Simulation summary

Crystal, Case, Functional, Remark, Shortest C-Hf bond length between adsorbate and surface [Å], Maximum change in C–O bond length upon adsorption [Å]
CO on an aminated monoclinic HfO2(001) slab with 3.8 bridging NH2 and 3.8 bridging OH per nm², "coverage 0.95 per nm², intact", r2SCAN+rVV10, "the surface is metastable, as it has a lower form", 2.50, 0.001